tetragonal Fe1 Li1 P1 (space group P4/nmm)
functional: DFT (PBE)
DOS within ~0.2 eV of EF: 0.513 states/eV per atom

CaF2-type cobalt disilicide
functional: WC
DOS within ~0.2 eV of EF: 0.339 states/eV per atom
average Fermi velocity: 7.556 10⁵ m/s

MgZr2TiBi2 (space group Immm)
functional: DFT (PBE)
DOS within ~0.2 eV of EF: 0.657 states/eV per atom

1T-platinum ditelluride
functional: rev-vdW-DF2
remark: doubtful
DOS within ~0.4 eV of EF: 0.387 states/eV per atom